DFT results

a-InGaZnO4 obtained at a quenching rate of 270 K ps⁻¹, O atom (bonded to 1 Ga and 2 Zn; 3.80 Å from the defect) at an O vacancy holding two H (charge +2; as one H on metal and a hydroxyl; the missing O was bonded to 1 In, 1 Ga and 2 Zn; nearest metals Ga at 1.8 Å, Zn at 2.1 Å, In at 2.3 Å, Zn at 2.5 Å and Zn at 3.3 Å)
functional: r²SCAN
remark: such values missed their lab check; a learned potential made the glass
quadrupole coupling C_Q of ¹⁷O: 4.28 MHz
field-gradient asymmetry η: 0.52

amorphous In-Ga-O with In:Ga = 1:1, O atom (bonded to 2 In and 1 Ga; 1.76 Å from the defect) at interstitial H (charge -1; as a hydroxyl; nearest metals Ga at 2.4 Å, Ga at 2.5 Å, In at 2.7 Å, In at 2.7 Å and Ga at 2.7 Å)
functional: LAK on r²SCAN geometries
remark: such values missed their lab check; a learned potential made the glass; metals trap two of the electrons, and in HSE06 such forms are almost never as stable as charge +1; includes a lasting rearrangement of the glass
quadrupole coupling C_Q of ¹⁷O: 2.42 MHz

non-crystalline In–Ga–Zn oxide with [In]:[Ga]:[Zn] = 2:2:1, O atom (bonded to 1 In and 2 Ga; 2.58 Å from the defect) at interstitial H (charge -1; as H on metal; nearest metals In at 1.9 Å, In at 2.0 Å, Ga at 2.6 Å, Ga at 3.1 Å and In at 3.1 Å)
functional: LAK on r²SCAN geometries
remark: such values missed their lab check; a learned potential made the glass; usually not the lowest form at this charge
quadrupole coupling C_Q of ¹⁷O: 5.46 MHz

amorphous In-Ga-Zn oxide (In:Ga:Zn = 1:3:2), O atom (bonded to 1 In and 2 Ga at 1.85 to 2.23 Å), defect-free, quenched sample 2
functional: r²SCAN
remark: such values missed their lab check; a learned potential made the glass
quadrupole coupling C_Q of ¹⁷O: 4.84 MHz
field-gradient asymmetry η: 0.41

non-crystalline In–Ga–Zn oxide with [In]:[Ga]:[Zn] = 2:1:1, O atom (bonded to 2 In and 1 Ga; 3.91 Å from the defect) at an O vacancy (charge 0; the missing O was bonded to 3 In; nearest metals In at 1.7 Å, In at 1.9 Å, In at 2.3 Å, In at 3.1 Å and Ga at 3.3 Å)
functional: LAK on r²SCAN geometries
remark: such values missed their lab check; a learned potential made the glass
quadrupole coupling C_Q of ¹⁷O: 3.49 MHz

amorphous In-Ga-O with In:Ga = 3:1, O atom (bonded to 2 In and 1 Ga; 3.19 Å from the defect) at an O vacancy holding one H (charge +1; as H on metal; the missing O was bonded to 3 In and 1 Ga; nearest metals In at 2.1 Å, In at 2.4 Å, In at 2.5 Å, Ga at 3.2 Å and Ga at 3.4 Å)
functional: r²SCAN
remark: such values missed their lab check; a learned potential made the glass; includes a lasting rearrangement of the glass
quadrupole coupling C_Q of ¹⁷O: 5.08 MHz
field-gradient asymmetry η: 0.83